Relaxed structures from a DFT study of these cases:
- solid Ti(C13H21)(C7H7) (C13H21 has SMILES CC(C)(C)c1cc[c-](C(C)(C)C)c1, C7H7 has SMILES C1=CC=C[CH-]C=C1); molecular crystal, hypothetical packing copied from the Zr analogue
- gaseous Ti(C13H21)(C7H7) (C13H21 has SMILES CC(C)(C)c1cc[c-](C(C)(C)C)c1, C7H7 has SMILES C1=CC=C[CH-]C=C1); hypothetical packing copied from the Zr analogue

They can include metastable forms, forms that only their symmetry keeps from distorting, and reference structures, such as a clean host or a free molecule. Many lattices were held, and may come from another functional.

A free molecule (20 C, 28 H and 1 Ti atoms), relaxed in rev-vdW-DF2:
49
pbc="F F F"
H 1.637 -2.956 0.25
H 1.53 -3.982 -1.196
H 0.058 -3.22 -0.533
H 3.107 -0.839 -2.506
H 3.305 -2.607 -2.335
H 3.418 -1.547 -0.901
H -0.397 -2.175 -2.883
H 1.069 -3.03 -3.436
H 0.914 -1.281 -3.697
H -0.494 0.806 3.124
H 0.745 1.744 4.004
H 1.197 0.248 3.16
H 2.996 1.528 1.891
H 2.534 3.013 2.77
H 2.58 3.003 0.983
H 0.132 3.802 2.768
H -1.102 2.966 1.786
H 0.205 3.887 0.996
H -2.118 -1 2.548
H -2.704 1.264 2.174
H -1.88 -2.741 0.967
H -3.152 2.352 0.121
H -2.167 -2.651 -1.382
H -3.164 1.439 -2.062
H -2.721 -0.787 -2.73
H 0.226 0.69 -2.729
H -0.045 2.664 -0.937
H 1.303 -0.901 1.189
C 1.131 -3.071 -0.721
C 2.894 -1.703 -1.857
C 0.696 -2.095 -2.989
C 0.553 1.139 3.103
C 2.33 2.405 1.873
C -0.035 3.227 1.844
C 1.372 -1.857 -1.631
C 0.847 1.969 1.843
C -2.427 -0.755 1.53
C -2.77 0.611 1.302
C -2.283 -1.804 0.577
C -3.052 1.266 0.065
C -2.447 -1.747 -0.839
C -3.065 0.715 -1.251
C -2.792 -0.625 -1.653
C 0.444 0.607 -1.667
C 0.3 1.657 -0.714
C 0.998 -0.222 0.395
C 0.889 -0.567 -0.989
C 0.652 1.155 0.575
Ti -1.249 0.007 -0.196

A free molecule (20 C, 28 H and 1 Ti atoms, net moment 2 μB), relaxed in rev-vdW-DF2:
49
pbc="F F F"
H 1.631 -2.945 0.252
H 1.49 -3.977 -1.189
H 0.048 -3.146 -0.541
H 3.199 -0.9 -2.508
H 3.335 -2.672 -2.323
H 3.474 -1.606 -0.896
H -0.351 -2.109 -2.891
H 1.083 -3.023 -3.437
H 0.994 -1.27 -3.71
H -0.473 0.802 3.049
H 0.716 1.751 3.984
H 1.225 0.269 3.145
H 3.046 1.573 1.93
H 2.547 3.045 2.812
H 2.64 3.054 1.027
H 0.133 3.813 2.745
H -1.063 2.963 1.726
H 0.25 3.908 0.974
H -2.252 -1.081 2.563
H -2.807 1.207 2.21
H -2.029 -2.797 0.967
H -3.35 2.294 0.192
H -2.288 -2.664 -1.395
H -3.271 1.43 -2.015
H -2.937 -0.814 -2.702
H 0.331 0.715 -2.752
H 0.059 2.693 -0.968
H 1.402 -0.866 1.172
C 1.129 -3.046 -0.723
C 2.951 -1.751 -1.855
C 0.745 -2.072 -2.997
C 0.57 1.151 3.071
C 2.373 2.444 1.904
C -0.001 3.24 1.813
C 1.425 -1.847 -1.638
C 0.897 1.994 1.827
C -2.498 -0.814 1.531
C -2.823 0.578 1.316
C -2.367 -1.828 0.588
C -3.166 1.217 0.117
C -2.511 -1.745 -0.847
C -3.101 0.707 -1.215
C -2.919 -0.647 -1.62
C 0.533 0.63 -1.685
C 0.389 1.681 -0.737
C 1.074 -0.196 0.379
C 0.969 -0.543 -1.004
C 0.732 1.182 0.553
Ti -1.185 0.019 -0.201

The crystal (Ti(C13H21)(C7H7)), relaxed in rev-vdW-DF2 with the lattice free:
{"group": "P2_1/c", "cell": {"a": 13.933, "b": 9.83, "c": 12.133, "beta": 93.43}, "sites": [["C", "4e", 0.0299, 0.1048, 0.3768], ["C", "4e", 0.0667, 0.6643, 0.1695], ["C", "4e", 0.0668, 0.668, 0.2961], ["C", "4e", 0.0753, 0.6896, 0.626], ["C", "4e", 0.1464, 0.574, 0.1301], ["C", "4e", 0.1762, 0.0551, 0.675], ["C", "4e", 0.1962, 0.5918, 0.0318], ["C", "4e", 0.2092, 0.1458, 0.0464], ["C", "4e", 0.2425, 0.1175, 0.6047], ["C", "4e", 0.2549, 0.0245, 0.5163], ["C", "4e", 0.2813, 0.2381, 0.1133], ["C", "4e", 0.2902, 0.1893, 0.2336], ["C", "4e", 0.3222, 0.7233, 0.7723], ["C", "4e", 0.3365, 0.6656, 0.3473], ["C", "4e", 0.3623, 0.7038, 0.6676], ["C", "4e", 0.3799, 0.2266, 0.064], ["C", "4e", 0.3949, 0.5477, 0.3368], ["C", "4e", 0.4278, 0.7115, 0.1131], ["C", "4e", 0.4537, 0.5121, 0.249], ["C", "4e", 0.4687, 0.5851, 0.1498], ["H", "4e", 0.006, 0.7299, 0.322], ["H", "4e", 0.016, 0.6273, 0.6548], ["H", "4e", 0.0347, 0.1043, 0.4678], ["H", "4e", 0.0399, 0.5005, 0.8483], ["H", "4e", 0.0595, 0.5655, 0.3315], ["H", "4e", 0.0704, 0.6864, 0.5351], ["H", "4e", 0.0901, 0.1664, 0.3493], ["H", "4e", 0.134, 0.7128, 0.3319], ["H", "4e", 0.1372, 0.1506, 0.0793], ["H", "4e", 0.1436, 0.642, 0.6557], ["H", "4e", 0.1527, 0.0987, 0.7515], ["H", "4e", 0.1912, 0.6804, 0.9781], ["H", "4e", 0.2027, 0.177, 0.959], ["H", "4e", 0.2199, 0.1872, 0.2705], ["H", "4e", 0.2335, 0.0389, 0.0499], ["H", "4e", 0.267, 0.65, 0.7925], ["H", "4e", 0.29, 0.6641, 0.4167], ["H", "4e", 0.3024, 0.0383, 0.4489], ["H", "4e", 0.3202, 0.0855, 0.2379], ["H", "4e", 0.3332, 0.618, 0.619], ["H", "4e", 0.339, 0.2443, 0.7842], ["H", "4e", 0.3765, 0.2437, 0.4763], ["H", "4e", 0.3872, 0.031, 0.8991], ["H", "4e", 0.4064, 0.121, 0.0704], ["H", "4e", 0.4336, 0.2085, 0.6088], ["H", "4e", 0.44, 0.7401, 0.0281], ["H", "4e", 0.4863, 0.0888, 0.7553], ["H", "4e", 0.4904, 0.0306, 0.4105], ["Ti", "4e", 0.3124, 0.5839, 0.1768]]}

A free molecule (20 C, 28 H and 1 Ti atoms), relaxed in rev-vdW-DF2:
49
pbc="F F F"
H 2.209 0.557 -2.581
H 3.442 -0.713 -2.72
H 3.064 -0.01 -1.123
H 0.473 -0.909 -3.706
H 0.203 -2.578 -3.142
H 1.745 -2.144 -3.933
H 1.506 -3.487 -1.141
H 2.698 -2.452 -0.313
H 3.014 -3.039 -1.968
H -2.634 1.672 1.913
H -3.774 0.597 1.063
H -3.966 2.359 0.946
H -0.931 3.08 0.545
H -2.346 3.763 -0.304
H -1.014 3.049 -1.236
H -3.947 2.259 -1.557
H -3.756 0.484 -1.49
H -2.6 1.467 -2.423
H 2.746 -2.008 1.833
H 3.413 0.14 1.111
H 0.769 -2.644 2.956
H 2.268 2.203 1.351
H -1.014 -1.265 3.701
H 0.206 2.62 2.449
H -1.242 1.076 3.497
H -0.396 -2.79 -0.054
H -2.409 -1.233 0.786
H 0.374 1.269 -1.457
C 2.63 -0.33 -2.082
C 0.959 -1.785 -3.248
C 2.232 -2.671 -1.284
C -3.223 1.547 0.993
C -1.606 2.946 -0.314
C -3.211 1.44 -1.508
C 1.568 -1.42 -1.874
C -2.323 1.589 -0.25
C 2.118 -1.184 2.174
C 2.521 0.113 1.738
C 0.931 -1.569 2.863
C 1.838 1.356 1.889
C -0.14 -0.741 3.31
C 0.593 1.604 2.542
C -0.281 0.672 3.175
C -0.498 -1.727 -0.265
C -1.568 -0.899 0.182
C -0.098 0.407 -0.989
C 0.42 -0.925 -1.008
C -1.336 0.433 -0.275
Ti 0.375 -0.178 1.228
